When Co2Si-type Ni2Ge (slab: large) is calculated with RPBE (remark: +0.28 eV on another face), the ΔE_H* − ΔE_Cl* (RPBE) is 0.76 eV.